Computed values

* hydroxylated low-cristobalite SiO2(101) with 4.9 non-geminal silanols per nm², etch step (*O)2(*S)SiF + H(g) → (*O)(*S)SiF• + *OH (H• breaking the Si-O back bond, from the O side; S in place of one of the site's O neighbours), A = 1.63 nm² per surface cell: transition-state theory on r2SCAN+rVV10 (remark: this method missed its lab check on barriers; a lower path may exist; semilocal DFT tends to lower or remove radicals' barriers) log10 of the rate of crossing the barrier in s⁻¹ (from the gas at 1 Torr, per free site, 25 °C) -18.5, log10 of the rate of crossing the barrier in s⁻¹ (from the gas at 1 Torr, per free site, 250 °C) -8.3, log10 of the rate of crossing the barrier in s⁻¹ (from the gas at 1 Torr, per free site, 600 °C) -2.9
* Ca + Sn system (two neutral atoms in free space), lowest electronic state found, head-on collision, vs. center-of-mass energy: scalar-relativistic Hartree-Fock (remark: not checked against measurements) distance of closest approach (at 1000 eV) 0.604 Å, distance of closest approach (at 3000 eV) 0.411 Å